At the optB88-vdW//rev-vdW-DF2 level, SiH3OC(CH3)(CHC(CH3)(O)) adsorbed on Si-terminated MnP-type RhSi(011) (axes b < a < c) (remark: the same calculation in rev-vdW-DF2 missed its lab check on binding energies; a lower, chelated state may have been missed) shows an adsorption Gibbs free energy ΔG<sub>ads</sub>(T, p) at T = 200 °C and p = 10 Pa, harmonic approximation of -0.60 eV, an adsorption Gibbs free energy ΔG<sub>ads</sub>(T, p) at T = 300 °C and p = 10 Pa, harmonic approximation of -0.29 eV and an adsorption Gibbs free energy ΔG<sub>ads</sub>(T, p) at T = 400 °C and p = 10 Pa, harmonic approximation of 0.01 eV.
At the rev-vdW-DF2 level, adsorbed SiBr<sub>3</sub>Cl on silicon-terminated MoSi<sub>2</sub>(10-11) (hexagonal polymorph) (remark: this method missed its lab check on binding energies) shows an adsorption Gibbs free energy ΔG<sub>ads</sub>(T, p) at T = 200 °C and p = 10 Pa, harmonic approximation of 0.79 eV, an adsorption Gibbs free energy ΔG<sub>ads</sub>(T, p) at T = 300 °C and p = 10 Pa, harmonic approximation of 1.04 eV and an adsorption Gibbs free energy ΔG<sub>ads</sub>(T, p) at T = 400 °C and p = 10 Pa, harmonic approximation of 1.30 eV.
At the r²SCAN+rVV10//rev-vdW-DF2 level, CHCCHCCHCHO(ads) on Ru(0001) (remark: the same calculation in rev-vdW-DF2 missed its lab check on binding energies) shows an adsorption Gibbs free energy ΔG<sub>ads</sub>(T, p) at T = 200 °C and p = 10 Pa, harmonic approximation of -5.51 eV, an adsorption Gibbs free energy ΔG<sub>ads</sub>(T, p) at T = 300 °C and p = 10 Pa, harmonic approximation of -5.15 eV and an adsorption Gibbs free energy ΔG<sub>ads</sub>(T, p) at T = 400 °C and p = 10 Pa, harmonic approximation of -4.81 eV.
According to r²SCAN+rVV10//rev-vdW-DF2, Pt(CH3)3Cp adsorbed on Si-terminated PtSi(011) (axes b < a < c) (remark: the same calculation in rev-vdW-DF2 missed its lab check on binding energies) has an adsorption Gibbs free energy ΔG<sub>ads</sub>(T, p) at T = 200 °C and p = 10 Pa, harmonic approximation of 0.33 eV, an adsorption Gibbs free energy ΔG<sub>ads</sub>(T, p) at T = 300 °C and p = 10 Pa, harmonic approximation of 0.61 eV and an adsorption Gibbs free energy ΔG<sub>ads</sub>(T, p) at T = 400 °C and p = 10 Pa, harmonic approximation of 0.89 eV.
At the optB88-vdW//rev-vdW-DF2 level, AlCl(ads) on Ni(111) (remark: the same calculation in rev-vdW-DF2 missed its lab check on binding energies) shows an adsorption Gibbs free energy ΔG<sub>ads</sub>(T, p) at T = 200 °C and p = 10 Pa, harmonic approximation of -1.74 eV, an adsorption Gibbs free energy ΔG<sub>ads</sub>(T, p) at T = 300 °C and p = 10 Pa, harmonic approximation of -1.51 eV and an adsorption Gibbs free energy ΔG<sub>ads</sub>(T, p) at T = 400 °C and p = 10 Pa, harmonic approximation of -1.28 eV.
At the RPBE//rev-vdW-DF2 level, SiH3I adsorbed on Si-terminated Mo3Si(110) (remark: the same calculation in rev-vdW-DF2 missed its lab check on binding energies; some starts fell apart, so it may be short-lived) shows an adsorption Gibbs free energy ΔG<sub>ads</sub>(T, p) at T = 200 °C and p = 10 Pa, harmonic approximation of 0.34 eV, an adsorption Gibbs free energy ΔG<sub>ads</sub>(T, p) at T = 300 °C and p = 10 Pa, harmonic approximation of 0.60 eV and an adsorption Gibbs free energy ΔG<sub>ads</sub>(T, p) at T = 400 °C and p = 10 Pa, harmonic approximation of 0.86 eV.
According to optB88-vdW//rev-vdW-DF2, WO<sub>2</sub>Br(ads) on W(110) (remark: the same calculation in rev-vdW-DF2 missed its lab check on binding energies) has an adsorption Gibbs free energy ΔG<sub>ads</sub>(T, p) at T = 200 °C and p = 10 Pa, harmonic approximation of -3.82 eV, an adsorption Gibbs free energy ΔG<sub>ads</sub>(T, p) at T = 300 °C and p = 10 Pa, harmonic approximation of -3.51 eV and an adsorption Gibbs free energy ΔG<sub>ads</sub>(T, p) at T = 400 °C and p = 10 Pa, harmonic approximation of -3.22 eV.
According to RPBE//rev-vdW-DF2, atomic iodine adsorbed on HfN(100) exposing both Hf and N atoms (remark: the same calculation in rev-vdW-DF2 missed its lab check on binding energies; the program warned about an electronic state) has an adsorption Gibbs free energy ΔG<sub>ads</sub>(T, p) at T = 200 °C and p = 10 Pa, harmonic approximation of -2.38 eV, an adsorption Gibbs free energy ΔG<sub>ads</sub>(T, p) at T = 300 °C and p = 10 Pa, harmonic approximation of -2.17 eV and an adsorption Gibbs free energy ΔG<sub>ads</sub>(T, p) at T = 400 °C and p = 10 Pa, harmonic approximation of -1.97 eV.
According to RPBE//rev-vdW-DF2, H2O adsorbed on Si-terminated IrSi(011) (axes b < a < c) (remark: the same calculation in rev-vdW-DF2 missed its lab check on binding energies) has an adsorption Gibbs free energy ΔG<sub>ads</sub>(T, p) at T = 200 °C and p = 10 Pa, harmonic approximation of 0.79 eV, an adsorption Gibbs free energy ΔG<sub>ads</sub>(T, p) at T = 300 °C and p = 10 Pa, harmonic approximation of 1.01 eV and an adsorption Gibbs free energy ΔG<sub>ads</sub>(T, p) at T = 400 °C and p = 10 Pa, harmonic approximation of 1.23 eV.
According to r²SCAN+rVV10//rev-vdW-DF2, Ru(acac)3 adsorbed on Al-terminated RuAl(100) (acac: acetylacetonate) (remark: the same calculation in rev-vdW-DF2 missed its lab check on binding energies) has an adsorption Gibbs free energy ΔG<sub>ads</sub>(T, p) at T = 200 °C and p = 10 Pa, harmonic approximation of -1.70 eV, an adsorption Gibbs free energy ΔG<sub>ads</sub>(T, p) at T = 300 °C and p = 10 Pa, harmonic approximation of -1.34 eV and an adsorption Gibbs free energy ΔG<sub>ads</sub>(T, p) at T = 400 °C and p = 10 Pa, harmonic approximation of -0.97 eV.
At the r²SCAN+rVV10//rev-vdW-DF2 level, N/Ti-terminated TiN(100) with adsorbed CH<sub>3</sub>CHCH<sub>2</sub> (remark: the same calculation in rev-vdW-DF2 missed its lab check on binding energies) shows an adsorption Gibbs free energy ΔG<sub>ads</sub>(T, p) at T = 200 °C and p = 10 Pa, harmonic approximation of 0.56 eV, an adsorption Gibbs free energy ΔG<sub>ads</sub>(T, p) at T = 300 °C and p = 10 Pa, harmonic approximation of 0.80 eV and an adsorption Gibbs free energy ΔG<sub>ads</sub>(T, p) at T = 400 °C and p = 10 Pa, harmonic approximation of 1.04 eV.
According to optB88-vdW//rev-vdW-DF2, SiH<sub>3</sub>N(CH<sub>3</sub>)<sub>2</sub>(ads) on Si-terminated TiSi<sub>2</sub>(111), C54 phase (remark: the same calculation in rev-vdW-DF2 missed its lab check on binding energies; some starts fell apart, so it may be short-lived) has an adsorption Gibbs free energy ΔG<sub>ads</sub>(T, p) at T = 200 °C and p = 10 Pa, harmonic approximation of 0.42 eV, an adsorption Gibbs free energy ΔG<sub>ads</sub>(T, p) at T = 300 °C and p = 10 Pa, harmonic approximation of 0.70 eV and an adsorption Gibbs free energy ΔG<sub>ads</sub>(T, p) at T = 400 °C and p = 10 Pa, harmonic approximation of 0.98 eV.